Calculated properties

rhombohedral In4AlPAs4 [R3m, #160], -1% axial strain in the [11-20] direction by PBEsol → lowest ω_opt(Γ) (< 0 if imaginary) 32.44 cm-1
rhombohedral B5N2As3 [R3m, #160], P = 3 GPa by r²SCAN → lowest ω_opt(Γ) (< 0 if imaginary) 96.36 cm-1
triclinic InGaTeS5 [P1, #1] by r²SCAN → lowest ω_opt(Γ) (< 0 if imaginary) 50.13 cm-1
cubic NaCaIrH6 [F-43m, #216] by N12 → lowest ω_opt(Γ) (< 0 if imaginary) 162.9 cm-1, one-third of the trace of the high-frequency dielectric tensor 3.920, static refractive index n(0) averaged over directions 1.980, refractive index difference ne − no 0.000
tetragonal Mg2YSi2 [P4/mmm, #123], -0.8% biaxial strain parallel to (001) by PBEsol → lowest ω_opt(Γ) (< 0 if imaginary) 152.1 cm-1
tetragonal NbTiC [P4/nmm, #129] by PET-MAD-S 1.6 (machine-learned potential) → lowest ω_opt(Γ) (< 0 if imaginary) 146.9 cm-1
B2 NiAl, -1% axial strain in the [110] direction by optB88-vdW → lowest ω_opt(Γ) (< 0 if imaginary) 277.6 cm-1
monoclinic GaScIn2N4 [Cm, #8], (100) plane strained biaxially by +2%, remaining dimensions unchanged by PBEsol → lowest ω_opt(Γ) (< 0 if imaginary) 41.63 cm-1
trigonal GaAl3N2P2 [P3m1, #156] by vdW-DF2 → lowest ω_opt(Γ) (< 0 if imaginary) 90.88 cm-1
tetragonal CaIr2BP [I4mm, #107] by HSE06 → lowest ω_opt(Γ) (< 0 if imaginary) 110.0 cm-1
C4O6 [P21/c] by r2SCAN+D3(BJ) → lowest ω_opt(Γ) (< 0 if imaginary) -165.5 cm-1
orthorhombic Ga3AlP3N [Amm2, #38] by r²SCAN → lowest ω_opt(Γ) (< 0 if imaginary) 83.29 cm-1